Calculated properties

1. freestanding Hf0.5Zr0.5O2 membrane with (100) faces and 3 cation layers, derived from the tetragonal P42/nmc polymorph, indexed on a 3.6 × 3.6 × 5.2 Å cell, Hf and Zr in alternate planes, bare: one-shot HSE06 on r²SCAN+rVV10 orbitals and geometries (remark: not checked against measurements; the film left that phase as it relaxed, and what it became depends on the search; the k-mesh can miss a band edge) IE (higher-E_vac face) 8.58 eV, computed band gap (counting any surface states) 5.76 eV
2. antipolar o-HfO2 (011) film (Pbca, freestanding, 8 cation layers thick), indexed on a 10.0 × 5.2 × 5.0 Å cell, with 6 H2O taken up on each face per 72 Å² cell: r²SCAN+rVV10 (remark: not checked against measurements; some molecules are loosely bound and turn easily; sensitive to the arrangement of H; the k-mesh can miss a band edge) ionization energy averaged over both surfaces 6.16 eV, mean electron affinity of the two faces 1.28 eV, computed band gap (counting any surface states) 4.88 eV
3. M-phase (P21/c) ZrO2 (010) film with 6 layers of metal ions and vacuum on both sides, with 2 H2O taken up on each face per 27 Å² cell: HSE06 on r²SCAN+rVV10 geometries (remark: this method missed its lab check; sensitive to the arrangement of H; the k-mesh can miss a band edge) ionization energy (IE) from the bulk VBM to the mean vacuum level of the two faces 6.80 eV